Calculated properties

Calculations on SiBrCl3* on Si-terminated Mo3Si(110) with detailed balance with unit sticking on optB88-vdW//rev-vdW-DF2 (remark: the same calculation in rev-vdW-DF2 missed its lab check on binding energies; an adsorbed state has a lower form, perhaps behind a barrier) yield a base-10 logarithm of the desorption rate constant in s⁻¹ at 200 °C of 10.8, a base-10 logarithm of the desorption rate constant in s⁻¹ at 300 °C of 11.7 and a base-10 logarithm of the desorption rate constant in s⁻¹ at 400 °C of 12.3.

Calculations on N on O's site in amorphous InGaZnO4 of low density (4.75 g/cm³) (mean over sites, Fermi level at the conduction band minimum, against ½N2 and ½O2) with DD-PBE0 (remark: a learned potential made the glass; not checked against measurements, and a related check on crystals missed) yield an energy required to form the defect in charge state +1 of 6.56 eV and an energy required to form the defect in charge state -1 of 3.36 eV.